## LuSbO₄ (I4₁/amd, no. 141), in the LuVO₄ lattice
HSE06 results
remark: doubtful: two programs disagree under PBEsol
theoretical E_g (direct): 4.534 eV

## GeS₂ (I4̄2d, no. 122), ε_[001] = -3%, uniaxial
RS-DDH results
theoretical E_g (direct): 4.210 eV

## ordered CdAlSi₀.₅Ge₀.₅O₄F (C2, no. 5), ε_[010] = -2.4%, uniaxial
HSE06 results
theoretical E_g (direct): 4.502 eV
total energy per atom referenced to zero strain: 4.995 meV atom⁻¹
uniaxial stress (tension positive): -6.072 GPa

## HgAl₂O₄ (P4̄2m, no. 111)
QSGW results
theoretical E_g (direct): 4.836 eV